Computed values

crystal & symmetry & method & result \\
\hline
monoclinic NaCa$_{2}$Fe$_{2}$N$_{3}$ & Cc & PET-OMat-S (machine-learned potential) & modulus of rigidity (Hill average) 20.33 GPa; Young's modulus E in the Hill approximation 55.12 GPa; Hill-averaged Poisson ratio 0.355; aggregate compressional wave velocity V$_{P}$ 4.983 km/s; shear sound speed (polycrystalline) 2.359 km/s; elastic-constant Debye temperature T$_{D}$ 323.4 K \\
cubic CmO$_{2}$ & Fm-3m & PBEsol & modulus of rigidity (Hill average) 64.57 GPa; Young's modulus E in the Hill approximation 174.0 GPa; c$_{11}$ 335.0 GPa; c$_{12}$ 117.2 GPa; c$_{44}$ 44.87 GPa; max. atomic spin moment m$_{s}$ 6.041 Bohr magnetons \\
rhombohedral RuCo$_{3}$Ni & R3m & PET-OMat-S (machine-learned potential) & modulus of rigidity (Hill average) 104.2 GPa; Young's modulus E in the Hill approximation 265.9 GPa; c$_{11}$ 375.7 GPa; c$_{12}$ 140.9 GPa; c$_{13}$ 95.75 GPa; c$_{33}$ 370.4 GPa \\
trigonal Cd$_{2}$ZnSe$_{2}$Te & P3m1 & Stillinger-Weber (force field) & modulus of rigidity (Hill average) 27.99 GPa; Young's modulus E in the Hill approximation 71.63 GPa; c$_{11}$ 91.19 GPa; c$_{12}$ 34.55 GPa; c$_{13}$ 33.58 GPa; c$_{33}$ 101.7 GPa \\